Simulation summary

| Crystal | Space group | System | Theory | Result |
|---|---|---|---|---|
| ordered In0.875Ga0.125P | F-43m, No. 216 | C_{P} defect, on the 16e position, fractional coordinates 0.88, 0.88, 0.88 | r2SCAN+rVV10 with HSE06 band edges | transition level above valence band (0/-1) 0.05 eV; transition level below conduction band (0/-1) 1.36 eV |
| ordered CdTe0.75Se0.25 (010) | Pmm2, No. 25 | terminated by CdTe over CdTe and CdSe, from the bulk band edges | r2SCAN+rVV10 | electron affinity 4.50 eV |